DFT results

Within TASK on r2SCAN geometries, 4H-SiC (P63mc) with a substitutional S concentration of 1.3×10²¹/cm³ (2.78% of C lattice sites) (supercell with periodic neutral dopants, hexagonal site, 4 nearest-neighbour Si, lattice vectors of the undoped host (r2SCAN), site symmetry m, scalar-relativistic (no SOC)) (remark: not checked against measurements; another form is close in energy, and other methods may prefer it) is found to have a computed gap between occupied and unoccupied bands of the doped supercell at the sampled k-points of 0.537 eV.

Within DFT (r2SCAN), rutile GeO2 (P42/mnm) doped with Ce on 4.17% of the Ge sites (1.5×10²¹ cm⁻³) (q = 0 dopants in a periodic supercell, undoped-host r2SCAN lattice parameters, site symmetry D2h, scalar-relativistic) (remark: not checked against measurements; another form is close in energy, and other methods may prefer it; other states lie between the host-like edges) is found to have a computed gap between occupied and unoccupied bands of the doped supercell at the sampled k-points of 2.571 eV.

Within TASK on r2SCAN geometries, AlN (P63mc) with Y on 2.78% of the Al sites (1.3×10²¹ cm⁻³) (periodic array of neutral dopants, at the undoped r2SCAN lattice, no spin-orbit coupling) (remark: not checked against measurements; other states lie between the host-like edges) is found to have a computed gap between occupied and unoccupied bands of the doped supercell at the sampled k-points of 5.726 eV.